Computed values

Formula; Space group; Case; Theory; Remark; Result
TiNbO4; Pmma; neutral Nb vacancy, 24-atom cell; r²SCAN+D3(BJ)-ATM; -; "DOS near EF (about ±0.4 eV) 0.105 states/eV per atom; spin polarization near EF -99.17 %; net spin magnetic moment per cell 1 μB; largest single-site spin moment (m_max) 0.384 μB"
La₃ScO₆; No. 38; neutral La vacancy (site 2 of 2), 30-atom cell, from the pure elements; AM05; doubtful: it includes the strain energy of another functional's geometry; ΔEf 12.98 eV
Sb₂SSe₂; No. 160; sheet, 3 layers; rVV10; -; energy of cleavage 0.44 J/m^2
Co₂AlSi; No. 225; Ga incorporated on the Si sublattice, 1 in 8; HSE06; -; "DOS near EF (about ±0.4 eV) 0.236 states/eV per atom; spin polarization near EF 21.23 %; net spin magnetic moment per cell 11.4 μB; largest single-site spin moment (m_max) 0.941 μB"
Ta4NiPt3Si4; P-43m; -; r²SCAN; -; DOS near EF (about ±0.4 eV) 0.803 states/eV per atom
La₂PbI₂; No. 164; -; HSE06+D3(BJ); -; effective mass of electrons 0.30 mₑ
CoZnSnO₄; No. 74; neutral Zn vacancy, 28-atom cell; r²SCAN; -; "average displacement of first-nearest-neighbor atoms away from the defect site 0.137 Å; maximum atomic displacement in the host lattice 0.161 Å"
ordered W₀.₇₅Mo₀.₂₅Ge₀.₅Si₁.₅; No. 12; As incorporated on the Si sublattice (next to 3 Mo, 5 Si and 2 W), 1 in 18; r²SCAN+D3(BJ)-ATM; -; DOS near EF (about ±0.4 eV) 0.147 states/eV per atom
indium(I) selenide(001); No. 63; 9.0 Å film; HSE06; -; E_vac − EF 3.88 eV
YUBi₂; No. 123; -; LDA; doubtful; UBi–YBi mixing energy (Fm3̄m endmembers as reference) 7.449 meV/atom
Ti₇TaC₄; No. 160; -; r²SCAN; -; "a 6.114 Å; length of lattice vector c 14.93 Å"
Ag2HgSnSe2Te2; C2; Au substituting for Ag, 1 in 8; BEEF-vdW; -; theoretical E_LUMO − E_HOMO 0.090 eV
Cd₄Hf₃SnO₁₂; No. 2; -; SevenNet-0 (machine-learned potential); -; B0 168 GPa
In₄Ga₂PAs₅; No. 5; Pb incorporated on the In sublattice (next to 3 As and 1 P), 1 in 12; LDA; doubtful: it includes the strain energy of another functional's geometry; energy of substitution 1.22 eV
cubic cesium manganese chloride; -; -; HSE06; -; "theoretical largest energy gap near the Fermi level 5.484 eV; theoretical E_LUMO − E_HOMO 5.484 eV; largest single-site spin moment (m_max) 4.555 μB"
NiCuAl3; R3m; (11-20) surface, 4.2 Å film; LDA; -; E_vac − EF 4.64 eV